{"compound": "phosphorus at the Σ9 (114)[1-10] symmetric tilt grain boundary in fcc iridium", "system": "replacing Ir at the most compressed boundary site, coverage of one solute atom per 1.25 nm²", "method": "r²SCAN", "remark": "this method missed its lab check", "E_seg vs. substitutional solute in bulk Ir (E_seg < 0: segregation favored) [eV]": -0.69}